Calculated properties

ωB97X-D3(BJ) run on gaseous Ta(NtBu)(NH2)2, name: diamido(tert-butylimido)tantalum finished: minimum Ta–N distance between central atom and ligand = 1.766 Å, maximum centre-to-ligand Ta–N distance = 2.006 Å, smallest nitrogen–tantalum–nitrogen angle = 114 deg, largest angle subtended at Ta by two N atoms = 131 deg
harmonic transition-state theory on r2SCAN+rVV10//rev-vdW-DF2 run on reaction Ni(tmeda)(C2H5)Cl* → Ni(tmeda)(C2H4)Cl* + H* on Al/Ni-terminated NiAl(110), tmeda: tetramethylethylenediamine (remark: the same calculation in rev-vdW-DF2 missed its lab check on barriers; a bond is so stretched that an adsorbate may be little more than its pieces) finished: log10 of the reverse reaction rate per site in s⁻¹ at unit coverages and 300 °C = -2.4